DFT-r2SCAN predicts that Ba3SiS5 in P-43m has an onset of strong absorption (10 per μm) of 3.754 eV, a reflectance at 589 nm of 14.53 %, a refractive index at 589 nm of 2.232, an extinction coefficient at 589 nm of 0.000, a refractive index at 193 nm of 2.344 and an extinction coefficient at 193 nm of 1.687.
HISS+SOC gives monoclinic scandium orthotantalate in P2/m an onset of strong absorption (10 per μm) of 6.416 eV, a reflectance at 589 nm of 10.93 %, a refractive index at 589 nm of 1.988, an extinction coefficient at 589 nm of 0.000, a refractive index at 193 nm of 2.760 and an extinction coefficient at 193 nm of 0.151.
evGW@r²SCAN predicts that triclinic Be4Si4SbNAs6 in P1 has an onset of strong absorption (10 per μm) of 2.992 eV, a reflectance at 589 nm of 30.47 %, a refractive index at 589 nm of 3.460, an extinction coefficient at 589 nm of 0.120, a refractive index at 193 nm of 2.072 and an extinction coefficient at 193 nm of 2.878.
LAK predicts that tetragonal Ba2SiGeN4 in I-4 has an onset of strong absorption (10 per μm) of 3.545 eV, a reflectance at 589 nm of 17.39 %, a refractive index at 589 nm of 2.430, an extinction coefficient at 589 nm of 0.000, a refractive index at 193 nm of 2.517 and an extinction coefficient at 193 nm of 1.375.
TASK gives orthorhombic Ca2MgTe3 in Immm an onset of strong absorption (10 per μm) of 4.211 eV, a reflectance at 589 nm of 16.66 %, a refractive index at 589 nm of 2.379, an extinction coefficient at 589 nm of 0.000, a refractive index at 193 nm of 2.541 and an extinction coefficient at 193 nm of 1.869.
DFT-HSE06 gives Ca4SbTe2Br in Cccm an onset of strong absorption (10 per μm) of 2.702 eV, a reflectance at 589 nm of 22.51 %, a refractive index at 589 nm of 2.801, an extinction coefficient at 589 nm of 0.103, a refractive index at 193 nm of 1.859 and an extinction coefficient at 193 nm of 1.719.
WC predicts that rhombohedral Rh4Bi3PS4 in R3 has an onset of strong absorption (10 per μm) of 0.998 eV, a reflectance at 589 nm of 51.11 %, a refractive index at 589 nm of 4.119, an extinction coefficient at 589 nm of 2.738, a refractive index at 193 nm of 1.645 and an extinction coefficient at 193 nm of 1.739.
DFT-PBEsol predicts that Sr2SnS3 in C2/c has an onset of strong absorption (10 per μm) of 2.133 eV, a reflectance at 589 nm of 34.27 %, a refractive index at 589 nm of 3.778, an extinction coefficient at 589 nm of 0.401, a refractive index at 193 nm of 1.682 and an extinction coefficient at 193 nm of 1.575.
DFT-r2SCAN predicts that monoclinic LaScO4 in Cm has an onset of strong absorption (10 per μm) of 4.282 eV, a reflectance at 589 nm of 13.94 %, a refractive index at 589 nm of 2.192, an extinction coefficient at 589 nm of 0.000, a refractive index at 193 nm of 2.469 and an extinction coefficient at 193 nm of 1.024.
DFT-r2SCAN predicts that tetragonal Cu4TiTe4 in I-42m has an onset of strong absorption (10 per μm) of 1.507 eV, a reflectance at 589 nm of 46.14 %, a refractive index at 589 nm of 3.623, an extinction coefficient at 589 nm of 2.353, a refractive index at 193 nm of 1.750 and an extinction coefficient at 193 nm of 1.604.
M11-L predicts that β-cristobalite-type germanium oxide in I-42d has an onset of strong absorption (10 per μm) of 5.181 eV, a reflectance at 589 nm of 5.864 %, a refractive index at 589 nm of 1.639, an extinction coefficient at 589 nm of 0.000, a refractive index at 193 nm of 1.884 and an extinction coefficient at 193 nm of 0.461. Experiment gives GeO2 (quartz, P3121) a refractive index of 1.735.
DD-r²SCANH gives Li8ZnCdN4 in P2/m an onset of strong absorption (10 per μm) of 3.395 eV, a reflectance at 589 nm of 18.56 %, a refractive index at 589 nm of 2.514, an extinction coefficient at 589 nm of 0.000, a refractive index at 193 nm of 2.180 and an extinction coefficient at 193 nm of 1.560.
EV93 predicts that cubic Li4Hf3TiRh4Pb4 in P-43m has an onset of strong absorption (10 per μm) of 1.552 eV, a reflectance at 589 nm of 57.10 %, a refractive index at 589 nm of 5.502, an extinction coefficient at 589 nm of 3.005, a refractive index at 193 nm of 1.020 and an extinction coefficient at 193 nm of 2.274.
LC-ωPBE predicts that monoclinic BeZn4Te5 in Cm has an onset of strong absorption (10 per μm) of 7.528 eV, a reflectance at 589 nm of 12.90 %, a refractive index at 589 nm of 2.121, an extinction coefficient at 589 nm of 0.000, a refractive index at 193 nm of 2.600 and an extinction coefficient at 193 nm of 0.000.
r²SCAN+rVV10 gives tetragonal CaTeMoO6 in P-42_1m an onset of strong absorption (10 per μm) of 3.524 eV, a reflectance at 589 nm of 15.47 %, a refractive index at 589 nm of 2.297, an extinction coefficient at 589 nm of 0.000, a refractive index at 193 nm of 2.194 and an extinction coefficient at 193 nm of 1.014.
DFT-r2SCAN gives triclinic Ag2B2TeSe3 in P1 an onset of strong absorption (10 per μm) of 2.583 eV, a reflectance at 589 nm of 30.72 %, a refractive index at 589 nm of 3.486, an extinction coefficient at 589 nm of 0.043, a refractive index at 193 nm of 1.931 and an extinction coefficient at 193 nm of 1.886.
LC-ωPBE predicts that monoclinic Zn8S2TeSe5 in Pm has an onset of strong absorption (10 per μm) of 7.686 eV, a reflectance at 589 nm of 11.81 %, a refractive index at 589 nm of 2.047, an extinction coefficient at 589 nm of 0.000, a refractive index at 193 nm of 2.374 and an extinction coefficient at 193 nm of 0.000.
DFT-r2SCAN predicts that rhombohedral Rh4BiP3S4 in R3 has an onset of strong absorption (10 per μm) of 1.593 eV, a reflectance at 589 nm of 49.85 %, a refractive index at 589 nm of 5.150, an extinction coefficient at 589 nm of 1.804, a refractive index at 193 nm of 1.503 and an extinction coefficient at 193 nm of 2.086.
OFR2 predicts that rhombohedral PbTaNbV2O11 in R3m has an onset of strong absorption (10 per μm) of 3.178 eV, a reflectance at 589 nm of 18.94 %, a refractive index at 589 nm of 2.541, an extinction coefficient at 589 nm of 0.000, a refractive index at 193 nm of 1.895 and an extinction coefficient at 193 nm of 1.375.
PBEsol+D3 predicts that tetragonal ZnCd4S5 in I-4 has an onset of strong absorption (10 per μm) of 2.695 eV, a reflectance at 589 nm of 21.64 %, a refractive index at 589 nm of 2.699, an extinction coefficient at 589 nm of 0.307, a refractive index at 193 nm of 1.951 and an extinction coefficient at 193 nm of 1.733.
vdW-DF2 predicts that B1 magnesium selenide has an onset of strong absorption (10 per μm) of 3.184 eV, a reflectance at 589 nm of 24.26 %, a refractive index at 589 nm of 2.941, an extinction coefficient at 589 nm of 0.026, a refractive index at 193 nm of 2.603 and an extinction coefficient at 193 nm of 1.924. Experiment gives MgSe (Fm-3m) a refractive index of 2.44 (rock salt, at 589 nm).
r²SCAN+D3(BJ) gives monoclinic CdHg3O4 in Pm an onset of strong absorption (10 per μm) of 2.504 eV, a reflectance at 589 nm of 20.50 %, a refractive index at 589 nm of 2.599, an extinction coefficient at 589 nm of 0.352, a refractive index at 193 nm of 1.873 and an extinction coefficient at 193 nm of 1.149.
DFT-PBEsol predicts that LiTiIrSn in F-43m has an onset of strong absorption (10 per μm) of 1.528 eV, a reflectance at 589 nm of 59.09 %, a refractive index at 589 nm of 5.349, an extinction coefficient at 589 nm of 3.464, a refractive index at 193 nm of 1.781 and an extinction coefficient at 193 nm of 2.234.
DFT-HSE06 predicts that orthorhombic Ag2ZnZrSe4 in Fmm2 has an onset of strong absorption (10 per μm) of 2.886 eV, a reflectance at 589 nm of 26.30 %, a refractive index at 589 nm of 3.106, an extinction coefficient at 589 nm of 0.011, a refractive index at 193 nm of 1.797 and an extinction coefficient at 193 nm of 1.250.